DFT results

SbAs3Se6 in P21/m by PET-OMat-S+D3(BJ) (machine-learned potential) → E_f -0.1 eV atom⁻¹
Au4Ti in C2/m, no. 12 by DFT-LDA (remark: doubtful: it includes the strain energy of another functional's geometry) → E_f -0.3 eV atom⁻¹
Cs3NaS2 in P-4m2 by PET-OMat-S (machine-learned potential) → E_f -0.9 eV atom⁻¹
CsNaPo in P4/nmm by PET-MAD-S 1.6 (machine-learned potential) → E_f -1.1 eV atom⁻¹